DFT results

## monoclinic hafnium dioxide (P21/c, no. 14), defect pair of hafnium-site silicon and oxygen-site carbon, charge +2, at a 3-fold site of O, C1 symmetry, atom: the defect's Si, with 4 O and 1 C as neighbours
DFT (r2SCAN) results
single-atom (Einstein) wavenumber (stiffest axis, with all other atoms held): 610 cm-1
single-atom (Einstein) wavenumber (middle axis, with all other atoms held): 531 cm-1
single-atom (Einstein) wavenumber (softest axis, with all other atoms held): 426 cm-1

## c-elemental silicon, defect pair of a nitrogen interstitial defect and substitutional carbon, charge 0, C1 symmetry, atom: the defect's N, with 3 Si as neighbours
DFT (r2SCAN) results
single-atom (Einstein) wavenumber (stiffest axis, with all other atoms held): 759 cm-1
single-atom (Einstein) wavenumber (middle axis, with all other atoms held): 675 cm-1
single-atom (Einstein) wavenumber (softest axis, with all other atoms held): 293 cm-1